Calculated properties

KVO3 (R-3) / r2SCAN+U / crystal density 3.38 g/cm^3 [expt.: KVO3 (orthorhombic, Pbcm): density 2.848 g/cm³ (calculated from measured cell, X-ray density)]